DFT results

AlGa₅P₆ [Pmm2]
functional: DFT-PBEsol
cell volume per atom: 20.2 Å3/atom

Al₅P₃AsSb [R3m]
functional: DFT-r2SCAN
E_form: -0.58 eV/atom

Al₄PtRh₃ [Pmmm]
functional: HSE12
remark: without LO-TO splitting
top zone-centre optical mode: 340 cm-1

AgLa₂LiO₂Se₂ [P4̄m2]
functional: r²SCAN+D3(BJ)-ATM
me*: 0.34 mₑ